Task: estimate the r2SCAN result for La2GaGe (Amm2, #38).
Answer: mean Bader basin volume (La) 26.4 Å³, mean Bader basin volume (Ga) 27.4 Å³ and mean Bader basin volume (Ge) 30.2 Å³

Q: What does r2SCAN give for TiTaPdPt (P4mm, #99)?
A: The mean Bader basin volume (Ti) is 9.8 Å³, the mean Bader basin volume (Ta) is 17.1 Å³, the mean Bader basin volume (Pd) is 17.1 Å³ and the mean Bader basin volume (Pt) is 20.4 Å³.

Q: What does r2SCAN+rVV10 give for boron disulfide (P21/c, #14)?
A: The mean Bader basin volume (B) is 4.3 Å³ and the mean Bader basin volume (S) is 28.4 Å³.

Q: What does r2SCAN+U give for Rb2CrO3 (C2/c, #15)?
A: The mean Bader basin volume (Rb) is 23.7 Å³, the mean Bader basin volume (Cr) is 7.8 Å³ and the mean Bader basin volume (O) is 15.6 Å³.